Task: estimate the DFT (LDA) result for VHfSb in I4/mmm.
Answer: D(E) averaged from about 0.2 eV below to about 0.2 eV above EF 0.543 states/eV per atom